Calculated properties

Calculations on TaSn<sub>2</sub>Se<sub>6</sub> in #12 with r2SCAN+D3(BJ) yield a lattice constant a of 16.95 angstrom, a cell length b of 3.694 angstrom, a lattice parameter c of 7.609 angstrom, a D<sub>calc</sub> of 6.367 g/cc, a mean distance to the closest neighbouring atom of 2.632 angstrom and a conventional unit cell angle β of 102.4 °.

With PBEsol, we obtain for Hf<sub>2</sub>Ti<sub>2</sub>Mn<sub>3</sub>Ir in #47 (-0.8% equibiaxial strain in (100)) a lattice constant a of 3.094 angstrom, a cell length b of 4.308 angstrom, a lattice parameter c of 8.605 angstrom, a D<sub>calc</sub> of 11.72 g/cc, a mean distance to the closest neighbouring atom of 2.622 angstrom and a minimum first-shell coordination distance d<sub>min</sub> of Mn of 2.580 angstrom.